| formula | case | functional | minimum Gd–C interatomic distance in charge state 0 [angstrom] | magnitude of the Gd displacement from its lattice site for defect charge 0 [angstrom] | minimum Gd–C interatomic distance in charge state -1 [angstrom] | magnitude of the Gd displacement from its lattice site for defect charge -1 [angstrom] |
|---|---|---|---|---|---|---|
| zinc blende silicon carbide | Gd_Si | DFT-r2SCAN | 2.22 | 0.18 | 2.22 | 0.02 |